Calculated properties

- CsCl-type CoSi in Pm-3m, no. 221, (111) surface plane, terminated by half a layer of Si over Co: r2SCAN meta-GGA work function Φ 4.81 eV; vs experiment: CoSi (P213): work function = 4.87 eV (polycrystal)
- Ca2Mn3CuGe4 in P-4m2, no. 115, (001) surface plane, terminated by Ca over Ge and MnCu: r2SCAN meta-GGA work function Φ 2.44 eV
- Sr2CaMg in P4mm, (100) surface, ending in SrCa over SrMg: r2SCAN meta-GGA work function Φ 2.74 eV
- SrNb4O6 in P4/mmm, no. 123, (100) surface plane, terminated by SrNbO3 over Nb3O3: r2SCAN meta-GGA work function Φ 1.95 eV
- LiAuSb in F-43m, (331) surface, ending in Li over Au: r2SCAN meta-GGA work function Φ 4.60 eV
- ZrIr in Pm-3m, no. 221, (111) surface plane, terminated by half a layer of Zr over Ir: r2SCAN meta-GGA work function Φ 3.25 eV
- hexagonal Sb2Te in P-3m1, no. 164, (01-12) surface plane, terminated by Sb over Sb and Te: r2SCAN+rVV10 work function Φ 4.45 eV
- Sc4ZrN5 in Immm, (001) surface, ending in half a plane of ZrN over ScN: r2SCAN meta-GGA work function Φ 1.93 eV
- Ti3Rh2Pt in Cmmm, no. 65, (110) surface plane, terminated by half a layer of Rh over Ti and Pt: r2SCAN meta-GGA work function Φ 3.93 eV
- Ta4W3Fe in Pmmm, no. 47, (001) surface plane, terminated by TaFe over TaW: r2SCAN meta-GGA work function Φ 4.45 eV
- AgZnAl2 in R-3m, no. 166, (0001) surface plane, terminated by Al over Ag: r2SCAN meta-GGA work function Φ 4.30 eV
- SrFeCoGe2 in I-4m2, no. 119, (103) surface plane, terminated by half a layer of Fe over Co: r2SCAN meta-GGA work function Φ 3.52 eV